Calculated properties

Ta–O bond cleavage in TaO(OH)2-OTaO(OH)2 (a cluster model of Ta2O5) by H2SO4 in aqueous solution, 3 additional explicit water molecules, 1 M preassociated etchant, incoming ligand binds to the metal first; B3LYP-D4/C-PCM (remark: this method missed its lab check; the metal has fewer neighbors than in many solids, so may react far more easily than its film; the metal may hold too few waters; ωB97M-V's barriers on metals are below measured ones; forms with a further bridge, which can be much lower, were left out); increase in Gibbs energy at 25 °C across the pair of points setting the barrier in ωB97M-V 60.9 kJ mol⁻¹
aqueous In-N scission with OH⁻ as the etching species (In(OH)F(H2O)-NHIn(OH)2(H2O) cluster for InN), hydrolytic pathway, 1 M etchant, 3 added explicit waters; B3LYP-D4/C-PCM (remark: this method missed its lab check; the metal has fewer neighbors than in many solids, so may react far more easily than its film; the metal may hold too few waters; ωB97M-V's barriers on metals are below measured ones; forms with a further bridge, which can be much lower, were left out); increase in Gibbs energy at 25 °C across the pair of points setting the barrier in ωB97M-V 64.8 kJ mol⁻¹
aqueous cleavage of the Si-C bond of Si(OH)3-C2H5 (a cluster model of a low-k film, as made or after a plasma) by F⁻, with 3 extra explicit water molecules and 1 M etchant, via an associative route; B3LYP-D4/C-PCM (remark: this method missed its lab check); increase in Gibbs energy at 25 °C across the pair of points setting the barrier in ωB97M-V 195.6 kJ mol⁻¹
Si–O bond cleavage in Si(OSiH3)F2-OSiH3 (a cluster model of SiO2) by HF in aqueous solution, 1 further explicit water, etchant at 1 mol/L, associative path; B3LYP-D4/C-PCM (remark: this method missed its lab check); increase in Gibbs energy at 25 °C across the pair of points setting the barrier in ωB97M-V 67.3 kJ mol⁻¹
wet-etch step in which aqueous HF2⁻ and NH4⁺ together break the Ga-N bond of the GaN model Ga(OH)2(H2O)-NHGa(OH)2(H2O), 3 additional explicit water molecules, 1 M preassociated etchant, incoming ligand binds to the metal first; B3LYP-D4/C-PCM (remark: this method missed its lab check; the metal has fewer neighbors than in many solids, so may react far more easily than its film; the metal may hold too few waters; ωB97M-V's barriers on metals are below measured ones; forms with a further bridge, which can be much lower, were left out); increase in Gibbs energy at 25 °C across the pair of points setting the barrier in ωB97M-V 55.3 kJ mol⁻¹
Ga–N bond cleavage in Ga(OH)2(H2O)-NHGa(OH)2(H2O) (a cluster model of GaN) by HCl in aqueous solution, 3 additional explicit water molecules, 1 M preassociated etchant, incoming ligand binds to the metal first; B3LYP-D4/C-PCM (remark: this method missed its lab check; the metal has fewer neighbors than in many solids, so may react far more easily than its film; the metal may hold too few waters; ωB97M-V's barriers on metals are below measured ones; forms with a further bridge, which can be much lower, were left out); increase in Gibbs energy at 25 °C across the pair of points setting the barrier in ωB97M-V 65.7 kJ mol⁻¹
HF2⁻-induced splitting of the Si–N bond of the water-solvated silicon nitride cluster Si(NH2)2F-NHSiH3, with 4 extra explicit water molecules and 1 M etchant, via an associative route; B3LYP-D4/C-PCM (remark: this method missed its lab check; probably overstates the barrier, as another protonated group would leave first; another path, with a much lower barrier, may be taken instead; ωB97M-V's Si-N barriers are far below those from measured etch rates); increase in Gibbs energy at 25 °C across the pair of points setting the barrier in ωB97M-V 60.1 kJ mol⁻¹
aqueous-phase Ge–O bond scission by HF + H3O⁺ in the GeO2 model cluster GeCl(OH)2-OGeH3, 3 more waters included explicitly, 1 mol dm⁻³ etchant with its components already associated, proceeds associatively; B3LYP-D4/C-PCM (remark: this method missed its lab check); increase in Gibbs energy at 25 °C across the pair of points setting the barrier in ωB97M-V 32.6 kJ mol⁻¹
Ti–O bond cleavage in Ti(OH)2F-OTi(OH)3 (a cluster model of TiO2) by HF in aqueous solution, 1 M etchant, 3 more waters treated explicitly, bond from the metal to the incoming group forms first; B3LYP-D4/C-PCM (remark: this method missed its lab check; the metal has fewer neighbors than in many solids, so may react far more easily than its film; the metal may hold too few waters; ωB97M-V's barriers on metals are below measured ones; forms with a further bridge, which can be much lower, were left out); increase in Gibbs energy at 25 °C across the pair of points setting the barrier in ωB97M-V 49.2 kJ mol⁻¹
aqueous cleavage of the Ge-H bond of GeH(GeH3)2-H (a cluster model of germanium) by water (helped by F⁻), explicit solvation by 3 extra waters, 1 molar etchant, direct channel, not via an adduct; B3LYP-D4/C-PCM (remark: this method missed its lab check; ωB97M-V's barriers for Ge and SiGe are far above those from measured etch rates); increase in Gibbs energy at 25 °C across the pair of points setting the barrier in ωB97M-V 158.4 kJ mol⁻¹
wet-etch step in which acid hydrolysis with H3O⁺(aq) breaks the B-O bond of B(OH)2-OSi(OH)3 (model cluster for borosilicate glass), with 3 extra explicit water molecules and 1 M etchant, via an associative route; B3LYP-D4/C-PCM (remark: this method missed its lab check; probably too high, as the hydronium must stay beside the bond); increase in Gibbs energy at 25 °C across the pair of points setting the barrier in ωB97M-V 69.4 kJ mol⁻¹
aqueous cleavage of the Si-O bond of Si(OSi(OH)3)F2-OSi(OH)3 (a cluster model of SiO2) by OH⁻, with 3 extra explicit water molecules and 1 M etchant, via an associative route; B3LYP-D4/C-PCM (remark: this method missed its lab check); increase in Gibbs energy at 25 °C across the pair of points setting the barrier in ωB97M-V 49.2 kJ mol⁻¹